monoclinic WTa₅Cr₂N₈ in C2/m; PBEsol; near-Fermi-level density of states (DOS, window half-width ≈ 0.4 eV): 0.429 states/eV per atom; spin polarization near EF: -0.84 %; largest atomic spin magnetic moment: 0.539 μB
HfAgGa2 in P4/mmm, -3% biaxial strain in the (001) plane; r2SCAN; volume: 16.5 Å3/atom
cubic CdAl in Pm3̄m; rSCAN (remark: doubtful: it includes the strain energy of another functional's geometry); ΔE relative to Fd3̄m: 43.92 meV/atom
tetragonal KScTi₂O₆ in I4̄2m, at 6 GPa; PBEsol; me*: 1.24 m₀
AgYO2 in P63/mmc, -0.5% biaxial strain in the (11-20) plane; PBEsol; ε(0): 10.5
polar orthorhombic hafnium dioxide in Pca2₁, -0.8% uniaxial strain along [010]; HSE06@PBE; computed band gap: 6.34 eV [observed: unstrained HfO2 (monoclinic, P21/c): band gap = 5.7 eV]
WMoO6 in Pmm2, -2% biaxial strain in the (010) plane; PBEsol (remark: doubtful); elastic strain energy: 15.22 meV/atom
tetragonal PbWN₂Se₂ in P4mm; PBEsol; near-Fermi-level density of states (DOS, window half-width ≈ 0.2 eV): 0.339 states/eV per atom
orthorhombic In₃GaP₃Bi in Pmm2; PBE; near-Fermi-level density of states (DOS, window half-width ≈ 0.2 eV): 0.056 states/eV per atom
CsCl-type ScAl, +1.2% biaxial strain in the (001) plane; PET-OMAD-S (machine-learned potential); elastic strain energy: 1.096 meV/atom; average in-plane stress (tensile positive): 0.833 GPa
tetragonal LaYAl₂O₆ in I4̄2m, at 1.5 GPa; PBEsol; computed minimum direct band gap: 3.491 eV
tetragonal InScAl₂N₄ in P4̄2m; PBE (remark: doubtful); directionally averaged hole effective mass (harmonic mean): 1.792 m₀